SrCaRu₂O₆ (space group No. 123), same cell size and shape as SrCaSn₂O₆
functional: LDA (VWN)
mean density of states in a window of roughly ±0.2 eV centred on EF: 0.605 states/eV per atom
spin polarization near the Fermi level: 11.90 %
largest local magnetic moment (spin contribution): 1.150 Bohr magnetons

CoNi₅ (space group No. 12)
functional: MS2
mean density of states in a window of roughly ±0.2 eV centred on EF: 0.387 states/eV per atom
spin polarization near the Fermi level: -24.13 %
largest local magnetic moment (spin contribution): 1.794 Bohr magnetons

Ni₂PdAl (space group No. 123)
functional: PBEsol+SOC
mean density of states in a window of roughly ±0.2 eV centred on EF: 0.906 states/eV per atom
largest local magnetic moment (spin contribution): 0.289 Bohr magnetons
largest orbital moment magnitude on any atom: 0.019 Bohr magnetons

WVS₄ (space group No. 8), same cell size and shape as WMoS₄
functional: r2SCAN+D3(BJ)
mean density of states in a window of roughly ±0.2 eV centred on EF: 0.435 states/eV per atom